Compound, Space group, Case, Theory, Result
tetragonal FePdAl2, #123, -, r2SCAN meta-GGA, lowest zone-center optical phonon frequency (negative if imaginary) 148.7 cm⁻¹
monoclinic MnO4, #10, "collinear AFM, moments changing sign from one (010) plane to the next", TM, average DOS within approximately ±0.4 eV of the Fermi level 0.633 states/eV per atom; max. atomic spin moment m_s 1.680 μ_B
Ba2Sr2LiZn, Amm2, on the lattice of Ba2Ca2LiZn, DFT (PBEsol), calculated VBM–CBM gap 0.00 eV
orthorhombic Cs3CuGe4, #59, -, DFT (PBEsol), lowest zone-center optical phonon frequency (negative if imaginary) 19.62 cm⁻¹